First-principles data

Q: What does DFT (LDA) give for P substituting for B in AlB2-type VB2 in P6/mmm (1 in 16)?
A: The electronic DOS in a window of about ±0.4 eV centered on the Fermi energy is 0.437 states/eV per atom.

Q: What does DFT-r2SCAN give for a niobium-for-tantalum substitution (site 2 of 4) in TiTa$_{2}$AlC$_{2}$ in P3m1 (25% Nb)?
A: The electronic DOS in a window of about ±0.4 eV centered on the Fermi energy is 0.326 states/eV per atom.

Task: estimate the DFT-r2SCAN result for neutral interstitial tantalum in Ta$_{2}$Nb$_{2}$C$_{3}$ in R3m (28-atom cell).
Answer: electronic DOS in a window of about ±0.4 eV centered on the Fermi energy 0.345 states/eV per atom

Q: What does r2SCAN+rVV10 give for Ag$_{2}$Li$_{4}$BiSb in P4/nmm (remark: doubtful)?
A: The electronic DOS in a window of about ±0.4 eV centered on the Fermi energy is 0.153 states/eV per atom.